Simulation summary

* Rb2ReF6 (P-3m1): HSE06 hybrid DFT largest local magnetic moment (spin contribution) 1.526 Bohr magnetons
* Fe2Al3 (I4/mmm): rev-vdW-DF2 largest local magnetic moment (spin contribution) 0.045 Bohr magnetons
* tetragonal LuVNO (No. 123): TPSS largest local magnetic moment (spin contribution) 2.255 Bohr magnetons
* monoclinic BaFeSeO₆ (No. 5), 90° spiral magnetic order: HSE06 hybrid DFT largest local magnetic moment (spin contribution) 1.905 Bohr magnetons, energy referenced to the calculation started from parallel spins 8.228 meV per Fe atom
* monoclinic Mg₂MnWO₆ (No. 14), ferromagnetically ordered: SCAN largest local magnetic moment (spin contribution) 4.427 Bohr magnetons
* orthorhombic Nb₂MoIrO₈ (No. 44): LAK largest local magnetic moment (spin contribution) 0.909 Bohr magnetons
* WMn3Te8 (R-3m): HSE06 hybrid DFT largest local magnetic moment (spin contribution) 3.931 Bohr magnetons
* trigonal PbMn₂F₆ (No. 162): mBJ largest local magnetic moment (spin contribution) 4.637 Bohr magnetons
* orthorhombic La₃FeO₆ (No. 36): PBEsol+SOC largest local magnetic moment (spin contribution) 3.747 Bohr magnetons, maximum absolute site-resolved orbital moment m_orb 0.018 Bohr magnetons
* hexagonal TlCoCl₃ (No. 194), FM configuration: AM05 largest local magnetic moment (spin contribution) 2.417 Bohr magnetons
* tetragonal FeAg₇ (No. 139): r2SCAN meta-GGA largest local magnetic moment (spin contribution) 3.153 Bohr magnetons
* MgV2O5 (Cmcm), at 12 GPa: HSE06 hybrid DFT largest local magnetic moment (spin contribution) 1.017 Bohr magnetons
* tetragonal Ag₂MnSiS₄ (No. 121), FM configuration: LDA+U largest local magnetic moment (spin contribution) 4.447 Bohr magnetons
* monoclinic HfTa₂TiO₈ (No. 10), under 7.5 GPa: HSE06 hybrid DFT (remark: doubtful: the run may have ended in a false, metastable or unconverged electronic or spin state) largest local magnetic moment (spin contribution) 0.901 Bohr magnetons
* rhombohedral CrP₂Se₆ (No. 146), ε_biax = -1.5% in the (0001) plane: HSE06 hybrid DFT largest local magnetic moment (spin contribution) 3.078 Bohr magnetons
* monoclinic MnI₂ (No. 12): MS1 largest local magnetic moment (spin contribution) 4.484 Bohr magnetons [expt.: MnI2 (trigonal, P-3m1): ordered moment = 4.6 μB (for Mn, 1.3 K)]
* monoclinic Cr₇S₈ (No. 12), lattice fixed to that of Cr₇Se₈: HSE06 hybrid DFT largest local magnetic moment (spin contribution) 3.702 Bohr magnetons
* monoclinic Eu₂Re₃B₆ (No. 15): PBE+U largest local magnetic moment (spin contribution) 6.610 Bohr magnetons
* rhombohedral RuAuF₆ (No. 166): r2SCAN meta-GGA largest local magnetic moment (spin contribution) 1.799 Bohr magnetons
* orthorhombic YCrO₃ (No. 62), uniaxial strain ε = +1.6% along [100]: WC (remark: not the ground state) largest local magnetic moment (spin contribution) 2.541 Bohr magnetons [expt.: unstrained YCrO3 (Pnma): ordered moment = 2.96 μB (for Cr, 4.2 K)]
* rhombohedral PbMnC₂O₆ (No. 166): optB88-vdW largest local magnetic moment (spin contribution) 4.483 Bohr magnetons
* monoclinic MgMnCl₄ (No. 10): DFT-LDA largest local magnetic moment (spin contribution) 4.411 Bohr magnetons
* Na2MnF6 (P-31m), spins ferromagnetic: r²SCANh largest local magnetic moment (spin contribution) 2.620 Bohr magnetons
* Co3AsO8 (R-3m), at 20 GPa: HSE06 hybrid DFT largest local magnetic moment (spin contribution) 0.530 Bohr magnetons